Formula  Space group  System  Method  Remark  Result
Si₃N₄  -  N recoil, β-Si3N4 structure, off the threefold axes, bonded to 3 Si, 182-atom cell at 0 K, kicked along [0.1 -0.05 -0.05 1], 38° from pointing at a bonded neighbour, on a line that passes 1.1 Å from the Si atom 1.4 Å ahead  r²SCAN molecular dynamics  -  max. KE of any other atom (E_PKA = 11.9 eV) 1.8 eV; max. KE of any other atom (E_PKA = 14.3 eV) 2.1 eV; max. KE of any other atom (E_PKA = 17.2 eV) 2.4 eV; max. KE of any other atom (E_PKA = 18.8 eV) 2.6 eV; max. KE of any other atom (E_PKA = 20.6 eV) 2.7 eV
α-MoSi2  I4/mmm  Pt on Mo's site  RPBE  not checked against measurements  Ω_rel 3.0 Å³; slope of the defect formation energy versus biaxial strain in the (001) plane (tensile positive) -102 meV/%; formation energy change per unit tensile strain under [100] uniaxial stress -38 meV/%